2H-silver gallate was studied in r²SCAN, where its lattice thermal conductivity along the most conductive direction at room temperature (BTE, r2SCAN) equals 28.27 W m-1 K-1.
olivine-type Mg2SiSe4 was studied in r2SCAN+rVV10, where its lattice thermal conductivity along the most conductive direction at room temperature (BTE, r2SCAN) equals 4.57 W m-1 K-1.
Within r²SCAN, Sc3Ga5O12 in Pm (temperature: 300) is found to have a lattice thermal conductivity along the most conductive direction at room temperature (BTE, r2SCAN) of 18.91 W m-1 K-1, a r2SCAN-BTE orientationally averaged lattice thermal conductivity at room temperature in the isotopically pure limit of 12.54 W m-1 K-1, a Γ_4ph/Γ_total of heat-carrying phonons at room temperature (r2SCAN, BTE) of 5.9 %, a phonon MFP at 50% of cumulative κL at room temperature from the Boltzmann transport equation with r2SCAN of 55.7 nm, a κL along a at room temperature (BTE, r2SCAN) of 7.96 W m-1 K-1 and a phonon thermal conductivity along b at room temperature from r²SCAN Boltzmann transport calculations of 18.91 W m-1 K-1.
Within r2SCAN+rVV10, MgBe2Te3 in Cc (temperature: 300) is found to have a lattice thermal conductivity along the most conductive direction at room temperature (BTE, r2SCAN) of 15.95 W m-1 K-1, a r2SCAN-BTE orientationally averaged lattice thermal conductivity at room temperature in the isotopically pure limit of 17.51 W m-1 K-1, a Γ_4ph/Γ_total of heat-carrying phonons at room temperature (r2SCAN, BTE) of 10.4 %, a phonon MFP at 50% of cumulative κL at room temperature from the Boltzmann transport equation with r2SCAN of 129.5 nm, a κL along a at room temperature (BTE, r2SCAN) of 15.94 W m-1 K-1 and a phonon thermal conductivity along b at room temperature from r²SCAN Boltzmann transport calculations of 14.81 W m-1 K-1.
chalcopyrite magnesium germanium diphosphide was studied in r2SCAN+rVV10, where its lattice thermal conductivity along the most conductive direction at room temperature (BTE, r2SCAN) equals 24.87 W m-1 K-1.
AlGeO3 in P-31m was studied in r²SCAN, where its lattice thermal conductivity along the most conductive direction at room temperature (BTE, r2SCAN) equals 50.66 W m-1 K-1.
perovskite bismuth indate in Pna21 was studied in r²SCAN, where its lattice thermal conductivity along the most conductive direction at room temperature (BTE, r2SCAN) equals 3.35 W m-1 K-1.
MgGa2SiN4 in I-42m was studied in r²SCAN, where its lattice thermal conductivity along the most conductive direction at room temperature (BTE, r2SCAN) equals 88.93 W m-1 K-1 and its κL(isotopically pure)/κL(natural) − 1 (r2SCAN, 300 K) equals 6.9 %.